Simulation summary

Within r²SCAN with HSE06 band edges, O vacancy in Ca2VO4Cl (Pbcm) (site 8e at 0.46 0.23 0.62) (remark: further charges may be stable) is found to have a zero phonon line (hole capture at charge +1) of 2.59 eV, a relaxation energy (hole capture at charge +1) of 1.15 eV, a mean phonon energy (hole capture at charge +1) of 66 meV, a lower bound on the Huang Rhys factor (hole capture at charge +1) of 17.5, a classical barrier to nonradiative capture (hole capture at charge +1) of 0.46 eV and an emission peak if radiative (hole capture at charge +1) of 1.45 eV. Within r²SCAN with HSE06 band edges, a fluorine substitutional on oxygen in Sr2Sb2O2Se3 (C2/m, #12) (remark: By its imaginary polar vibration the perfect crystal would distort at 0 K, and these numbers are for the undistorted form) is found to have a zero phonon line (hole capture at charge 0) of 0.81 eV, a relaxation energy (hole capture at charge 0) of 0.78 eV, a mean phonon energy (hole capture at charge 0) of 13 meV, a lower bound on the Huang Rhys factor (hole capture at charge 0) of 59.0 and a classical barrier to nonradiative capture (hole capture at charge 0) of 0.00 eV. Al on Zn's site in wurtzite ZnTe (P63mc) was studied in r²SCAN+rVV10 with HSE06 band edges, where its zero phonon line (hole capture at charge -1) equals 1.79 eV, its relaxation energy (hole capture at charge -1) equals 0.53 eV, its emission peak if radiative (hole capture at charge -1) equals 1.26 eV and its emission width at 300 K (hole capture at charge -1) equals 0.39 eV. A vacant selenium site in YSbSe3 (P21/m, #11) (site 2e at 0.42 0.25 0.34) was studied in r²SCAN+rVV10 with HSE06 band edges (remark: further charges may be stable), where its zero phonon line (electron capture at charge +1) equals 0.80 eV, its relaxation energy (electron capture at charge +1) equals 0.43 eV, its mean phonon energy (electron capture at charge +1) equals 12 meV, its lower bound on the Huang Rhys factor (electron capture at charge +1) equals 36.0, its classical barrier to nonradiative capture (electron capture at charge +1) equals 0.08 eV and its emission peak if radiative (electron capture at charge +1) equals 0.38 eV.